{"formula": "hexagonal Li3P", "sg": "P63/mmc", "case": "(10-10) surface", "xc": "r2SCAN meta-GGA", "surface energy γ [J/m2]": 0.55}
{"formula": "iron indium iridium oxide Fe₂InIrO₆", "sg": "#164", "xc": "r2SCAN meta-GGA", "shear modulus G [GPa]": 74, "Young's modulus (Y) [GPa]": 197}
{"formula": "scandium indium oxide ScIn₃O₆", "sg": "#54", "xc": "r2SCAN meta-GGA", "ρ_calc [g/cm^3]": 6.29, "signed distance to the hull of all other phases (positive above) [meV atom⁻¹]": 16, "cohesive energy of the solid [eV/atom]": 5.16}
{"formula": "iridium oxide", "sg": "#164", "xc": "r2SCAN+rVV10", "remark": "the magnetic order is undecided", "largest site-resolved magnetic moment [Bohr magnetons]": 0.17, "magnetisation μ_0M [T]": 0.13, "magnitude of the spin polarisation P at the Fermi energy [%]": 5, "lowest energy among non-FM spin configurations, referenced to FM [meV per magnetic atom]": 2}
{"formula": "CdGaAsO", "sg": "#1", "xc": "r2SCAN+rVV10", "ΔE_f [eV/atom]": -0.94}
{"formula": "TaRhCu intermetallic", "sg": "#63", "case": "(0 1 0) facet", "xc": "r2SCAN meta-GGA", "surface energy γ [J/m2]": 2.14}
{"formula": "CuInAsO₅", "sg": "#84", "xc": "r2SCAN+rVV10", "volume per atom [Å^3/atom]": 11.0}
{"formula": "VSCl", "sg": "Cc", "xc": "r2SCAN+rVV10", "volume per atom [Å^3/atom]": 19.9}
{"formula": "Ce2MnSe4", "sg": "P21", "xc": "a test of r2SCAN's magnetic order (no splitting calculated)", "remark": "not an altermagnet, but too close in energy to one to be ranked", "average altermagnetic splitting ⟨ΔE⟩ from HSE06 [eV]": 0.000}
{"formula": "MnZnGa intermetallic", "sg": "#129", "xc": "r2SCAN meta-GGA", "ρ_calc [g/cm^3]": 6.80, "cohesive energy of the solid [eV/atom]": 2.56, "total density of states (TDOS) at E_F [per eV per atom]": 0.424}
{"formula": "gallium chromium telluride Ga₃CrTe₆", "sg": "#2", "xc": "r2SCAN+rVV10", "ρ_calc [g/cm^3]": 5.58, "signed distance to the hull of all other phases (positive above) [meV atom⁻¹]": 62, "cohesive energy of the solid [eV/atom]": 3.13}
{"formula": "Cs₅Au₆ intermetallic", "sg": "#123", "case": "(1 1 1) facet", "xc": "r2SCAN meta-GGA", "surface energy γ [J/m2]": 0.18}
{"formula": "LiNbO3-type FeInO₃", "xc": "r2SCAN meta-GGA", "bulk elastic modulus [GPa]": 181}
{"formula": "potassium copper nickel fluoride KCuNiF₆", "sg": "#129", "xc": "r2SCAN+U", "shear modulus G [GPa]": 46, "Young's modulus (Y) [GPa]": 118}
{"formula": "BaAu2NbS4", "sg": "P21", "xc": "r2SCAN meta-GGA", "largest site-resolved magnetic moment [Bohr magnetons]": 0.08, "magnetisation μ_0M [T]": 0.01, "magnitude of the spin polarisation P at the Fermi energy [%]": 40, "lowest energy among non-FM spin configurations, referenced to FM [meV per magnetic atom]": 4}
{"formula": "GaMo3O6", "sg": "Ia-3", "xc": "r2SCAN+U", "shear modulus G [GPa]": 76, "Young's modulus (Y) [GPa]": 201}
{"formula": "GeTeSe₄", "sg": "#8", "xc": "r2SCAN+rVV10", "magnetic moment per atom [μB/atom]": 0.00}
{"formula": "Tl₂SnGeTe₄", "sg": "#121", "case": "(2 1 1) facet", "xc": "r2SCAN meta-GGA", "surface energy γ [J/m2]": 0.16}
{"formula": "SbBSeS₃", "sg": "#14", "xc": "r2SCAN meta-GGA", "volume per atom [Å^3/atom]": 25.6}
{"formula": "CaNdNi₆ intermetallic", "sg": "#156", "xc": "r2SCAN meta-GGA", "remark": "4f moments left out; the magnetic order is undecided", "largest site-resolved magnetic moment [Bohr magnetons]": 0.48, "magnetisation μ_0M [T]": 0.16, "magnitude of the spin polarisation P at the Fermi energy [%]": 44, "lowest energy among non-FM spin configurations, referenced to FM [meV per magnetic atom]": 1}
{"formula": "LaFeGa2Al4", "sg": "P4/mmm", "xc": "DFT (PBEsol)", "shear modulus G [GPa]": 59, "Young's modulus (Y) [GPa]": 146}
{"formula": "VMn₂ intermetallic", "sg": "#164", "case": "double counting: fixed, bands: pbesol, kelvin: 600", "xc": "PBEsol+DMFT at 600 K with a fixed double counting, paramagnetic", "band gap of the paramagnetic state from DMFT [eV]": 0.0, "maximum single-axis long-lived local moment of the paramagnetic phase from DMFT [Bohr magnetons]": 3.10, "highest DMFT-calculated instantaneous local moment along the quantization axis [Bohr magnetons]": 3.42}
{"formula": "YZrSiO₄(PO₄)", "sg": "#119", "xc": "r2SCAN meta-GGA", "bulk elastic modulus [GPa]": 194}
{"formula": "Zr2TiO6", "sg": "P-1", "xc": "r2SCAN meta-GGA", "bulk elastic modulus [GPa]": 186}